[PET-OMat-S (machine-learned potential)] tetragonal SnAg₃ (I4/mmm) (remark: without LO-TO splitting): highest zone-center phonon frequency = 134 cm⁻¹
[LDA] hexagonal WSi2 (P6422): lowest optical phonon at the zone centre (negative if imaginary) = 156.7 cm⁻¹
[WC] Al3P2As (P3m1): mean electron effective mass = 0.31 electron masses
[HSE06] 2H-silicon: calculated smallest direct gap = 1.715 eV [lab value: Si (phase not stated): smallest direct gap 3.4 eV (4 K)]
[PBEsol] trigonal Al₂Ga (P3̄m1), +1.5% shear, axes [11̄00] and [0001]: mean distance to the nearest neighbour = 2.851 Å, shortest distance from Ga to its first shell of neighbours = 2.870 Å, longest distance from Ga to its first shell of neighbours = 3.001 Å
[PBE] Co2NiSi6 (P-3m1): volume = 12.9 Å³ per atom
[MACE-MPA-0 (machine-learned potential)] tetragonal MnFeB₂ (I4̄m2): elastic constant C44 = 246.4 GPa
[RPBE+D3] KLiH2Se2 (P-4m2): volume = 22.8 Å³ per atom
[PET-OMAD-S+D3(BJ) (machine-learned potential)] HgGa2S4 (P-42m): elastic constant C44 = 28.30 GPa, Poisson's ratio (Hill average) = 0.298, longitudinal speed of sound in a polycrystal = 3.984 km/s, transverse speed of sound in a polycrystal = 2.138 km/s, elastic Debye temperature = 256.3 K
[PBE] rhombohedral NbTaLi₂O₆ (R3̄), biaxial ε_∥ = +1%, (101̄0) plane: calculated smallest direct gap = 2.914 eV
[PBEsol] WSeTe, isolated sheet, biaxial in-plane strain ε = -0.5%: lowest optical phonon at the zone centre (negative if imaginary) = 140.2 cm⁻¹
[PBE] hexagonal Co₁₃Er₃C₂ (P6/mmm): formation energy = -0.16 eV per atom
[PBEsol] quartz (silica) (P3₂21): shear modulus (Hill average) = 39.30 GPa, Young's modulus (Hill average) = 83.28 GPa, elastic constant C11 = 75.28 GPa, elastic constant C12 = 4.64 GPa, elastic constant C13 = 8.19 GPa [lab value: shear modulus 45 GPa (quartz), Young's modulus 76 GPa (quartz, single crystal, whisker, tensile along whisker axis), C11 86.83 GPa (α-quartz), C12 7.04 GPa (α-quartz, single crystal, constant electric field), C13 11.91 GPa (alpha quartz, single crystal)]
[PET-OMat-S (machine-learned potential)] BaMgTe2O7 (Ama2), +3% uniaxial strain along [100], other dimensions held: energy relative to the unstrained cell = 7.899 meV/atom, uniaxial stress, positive in tension = 5.564 GPa
[rigid-ion Morse (force field)] orthorhombic BTO, uniaxially strained by +2% along [010] (remark: doubtful): energy relative to the unstrained cell = 3.539 meV/atom, uniaxial stress, positive in tension = 4.346 GPa
[PBEsol] cubic FeV₃ (Fm3̄m) (remark: without LO-TO splitting): highest zone-center phonon frequency = 308 cm⁻¹
[LDA] tetragonal Zn₃SSe₂ (P4/nmm): volume = 19.2 Å³ per atom
[r2SCAN] Sn₂SSe₃, isolated sheet (remark: doubtful): mean electron effective mass = 0.33 electron masses
[r2SCAN] Al4As3Sb (Pmm2): shear modulus (Hill average) = 41.47 GPa, Young's modulus (Hill average) = 103.9 GPa, Poisson's ratio (Hill average) = 0.253, Vickers hardness (empirical estimate) = 6.262 GPa, longitudinal speed of sound in a polycrystal = 5.697 km/s
[optB88-vdW] hexagonal Cu₄As₂Se (P6̄m2): density of states within about 0.2 eV of the Fermi level = 0.669 states/eV per atom
[LDA] orthorhombic Ni₅Pt₃PdFe₃ (Pmmm): density of states within about 0.4 eV of the Fermi level = 0.993 states/eV per atom, spin polarisation near the Fermi level = -49.81 %, largest spin moment on one atom = 2.980 μB
[PBE] monoclinic AuLi₃B₄C₄ (P2/m): mean distance from the Au site to its 6 nearest neighbours = 2.526 Å
[RPBE] rhombohedral MgCaPI (R3m), same cell size and shape as CaMgPBr: calculated smallest direct gap = 2.349 eV
[HSE06] marcasite iron(II) disulfide (Pnnm), +3% (001) biaxial strain, out-of-plane dimension fixed: calculated smallest direct gap = 2.609 eV
[PET-MAD-S 1.6 (machine-learned potential)] trigonal MoNbTaP₃ (P3m1) (remark: without LO-TO splitting): highest zone-center phonon frequency = 391 cm⁻¹
[r2SCAN] orthorhombic TiHfSi₂O₈ (Pmmm), biaxial ε_∥ = -1.5%, (010) plane: longest distance from Ti to its first shell of neighbours = 2.027 Å, strain normal to the (010) plane = 0.534 %
[PBEsol] trigonal Al₂Co₆Mn₃Sb (P3̄m1) (remark: doubtful: the average over energy may be far from the value at the Fermi level itself, and can even change the other way): spin polarisation near the Fermi level = 56.33 %
[LDA] cubic PbHfSr₂O₆ (Fm3̄m), same cell size and shape as Sr₂HfFeO₆: mean distance to the nearest neighbour = 2.077 Å, mean distance from the Pb site to its 6 nearest neighbours = 1.960 Å
[AM05] tetragonal Mn₂Mg₂N (P4/mmm): density of states within about 0.4 eV of the Fermi level = 0.738 states/eV per atom, largest spin moment on one atom = 3.893 μB
[PET-OMAD-S (machine-learned potential)] trigonal WAlCN (P3m1): shear modulus (Hill average) = 51.48 GPa, Young's modulus (Hill average) = 143.1 GPa, elastic constant C11 = 311.4 GPa, elastic constant C12 = 176.5 GPa, elastic constant C13 = 144.8 GPa, elastic constant C33 = 403.6 GPa
[r2SCAN] ZrNb2N3 (Immm), +2% biaxial strain in the (001) plane: volume = 11.5 Å³ per atom
[PBEsol] FeB-type titanium monosilicide (Pnma), biaxial ε_∥ = +1.2%, (001) plane: volume = 14.8 Å³ per atom